Computed values

Crystal & Space group & Method & Result \\
\hline
cristobalite-like BPO4 & - & DD-RSH-CAM & calculated band gap 12.44 eV \\
GeSeS2 & R-3 & HSE & calculated minimum direct band gap 2.79 eV \\
Pt3HgCd2 & Cmmm & r²SCAN & ΔEf -0.28 eV per atom \\
Zn2AsI & I-42d & HSE & calculated minimum direct band gap 2.14 eV; ρ_calc 4.93 g cm⁻³; E_hull (compound itself excluded from the hull) -3 meV atom⁻¹ \\
LaPdSb & F-43m & r²SCAN & E(ZrBeSi-type) − E(this structure) -23 meV atom⁻¹ \\
FeRuP & Pnma & r²SCAN & net magnetic moment μ 1.00 μ_B/atom \\
TaWO5 & C2/c & r²SCAN+U & compression modulus 226 GPa \\
Ni2Au & P6/mmm & r²SCAN & average volume per atom 13.1 Å³/atom \\